DFT results

[optB86b-vdW+SOC] Co3Al4 (R-3m): calculated VBM–CBM gap = 0.0 eV
[GW (G0W0@PBEsol)] (110)-oriented zinc-blende indium phosphide surface, 10.4 Å thick film: calculated lowest direct bandgap = 1.834 eV; vs expt.: bulk InP (zincblende, F-43m): band gap 1.34 eV (300 K, direct)
[DFT-r2SCAN] C15 TiCr2, sodium at the titanium position, 1 in every 8 substituted: density of electronic states g(E) within roughly 0.4 eV on either side of the Fermi level = 0.880 states/eV per atom
[HISS] ZrS2Br2 (C2/m), sheet, 1L nanosheet: calculated VBM–CBM gap = 2.9 eV
[vdW-DF-cx] Mg6In2Ga (P-62m), neutral C interstitial, 27-atom cell, from the pure elements (remark: doubtful: it includes the strain energy of another functional's geometry): E_form = 2.1 eV
[DFT-PBEsol] Au5In (P4/mmm), lead at the indium position, 1 in every 4 substituted: density of electronic states g(E) within roughly 0.4 eV on either side of the Fermi level = 0.330 states/eV per atom
[DFT-r2SCAN] LaPdCuSn2 (P4/nmm): a-axis length = 4.527 angstrom, length of lattice vector c = 10.80 angstrom, theoretical density = 8.192 g/cc, average nearest-neighbor distance = 2.796 angstrom, shortest interatomic distance d_min = 2.623 angstrom
[DFT-HSE06] Hf3NbC4 (Cmmm): density of electronic states g(E) within roughly 0.4 eV on either side of the Fermi level = 0.173 states/eV per atom
[PET-OMAD-S (machine-learned potential)] TaW5Mo3 (P-1), neutral Mo vacancy (site 1 of 4), 36-atom cell, from the pure elements: E_form = 3.7 eV
[rVV10] Te2O3F2 (P-1), sheet, 2 layers: VBM depth below vacuum = 7.5 eV
[DFT-r2SCAN] (110)-oriented TaVWSi6 surface (Fmm2), 7.9 Å thick film: vacuum work function = 4.8 eV
[SevenNet-0 (machine-learned potential)] La3RhAl3Sn2 (P-62m): formation energy per atom = -0.8 eV atom⁻¹
[DFT-HSE06] TaNb2 (Cmmm), (010) surface, 6.9 Å film: density of electronic states g(E) within roughly 0.2 eV on either side of the Fermi level = 0.999 states/eV per atom
[PET-MAD-S 1.6 (machine-learned potential)] Lu4In2C3At6 (C2/m) (remark: doubtful: it includes the strain energy of another functional's geometry): E_mix (ref. Lu2CAt2 and In2CAt2, both P-3m1) = -18.53 meV atom⁻¹
[r2SCAN+D4] InAl3GaSb5 (Cm): me* = 0.16 m_0
[DFT-r2SCAN] CaPdIn2, (001) film, about 8 Å thick, with Cd for the outermost In: calculated VBM–CBM gap = 0.0 eV
[DFT-PBEsol] TiV3O6 (R3): density of electronic states g(E) within roughly 0.4 eV on either side of the Fermi level = 0.562 states/eV per atom, DOS spin polarization near EF = 41.09 %, largest on-site spin moment = 1.116 Bohr magnetons
[DFT-HSE06] (010)-oriented LiMnF4 surface (P21/c), 9.3 Å thick film: surface energy σ = 0.3 J m⁻²
[DFT-r2SCAN] (100)-oriented CaPtAuAl2 surface (P4/nmm), 8.6 Å thick film (remark: doubtful): density of electronic states g(E) within roughly 0.2 eV on either side of the Fermi level = 0.554 states/eV per atom
[DFT (LDA)] VNi2Zn (P4/mmm), neutral Ni vacancy, 32-atom cell: density of electronic states g(E) within roughly 0.4 eV on either side of the Fermi level = 0.750 states/eV per atom
[DFT-r2SCAN] YCuSi (Pmmm): a-axis length = 3.900 angstrom, unit cell dimension b = 4.062 angstrom, length of lattice vector c = 7.055 angstrom
[DFT-PBEsol] InGa3As3Sb (R3m), neutral Sb vacancy, 32-atom cell, from the pure elements: E_form = 0.6 eV
[BEEF-vdW] Hf6Re2WPt3 (Cmmm): formation energy per atom = -0.7 eV atom⁻¹
[PET-OMAD-S (machine-learned potential)] Sn3GeSi2 (Cm), neutral antisite tin on the germanium sublattice, relative to the pure elements, supercell of 36 atoms: E_form = 0.1 eV
[SG4] Sc4Sb3Se (Cmmm): density of electronic states g(E) within roughly 0.4 eV on either side of the Fermi level = 0.359 states/eV per atom
[DFT-r2SCAN] (110)-oriented Ta4W3Mo4 surface (C2/m), 13.3 Å thick film: average nearest-neighbor distance = 2.687 angstrom, vertical distance between the film's topmost and bottommost nuclei = 12.53 angstrom, shortest interatomic distance d_min = 2.560 angstrom
[r2SCAN+D3(BJ)] MoSTe (P3m1), iodine at the sulfur position (site 1 of 3), 1 in every 12 substituted: substitutional energy = 1.6 eV
[DFT-PBEsol] ScAlN2 (P2/m), neutral nitrogen-site vacancy (site 2 of 4), 48 atoms per supercell: calculated widest DOS gap near the Fermi level EF = 0.536 eV, calculated energy gap between occupied and unoccupied states = 0.000 eV
[DFT-r2SCAN] rutile lead dioxide, chlorine at the oxygen position, 1 in every 16 substituted: a-axis length = 5.080 angstrom, length of lattice vector c = 3.475 angstrom, ⟨d⟩ from the doped site to its 3 NNs = 2.606 angstrom, relative change in volume per atom = 5.293 %
[r2SCAN+rVV10] (010)-oriented NaMn3O6 surface (C2/m), 16.9 Å thick film: vacuum work function = 4.3 eV
[DFT-r2SCAN] rock-salt magnesium selenide, bismuth at the selenium position, 1 in every 27 substituted: net spin magnetization integrated over the cell = 1 Bohr magnetons, largest on-site spin moment = 0.317 Bohr magnetons
[DFT-PBEsol] RaSr2F6 (I4/mmm), (100) surface, 8.4 Å film: VBM depth below vacuum = 6.5 eV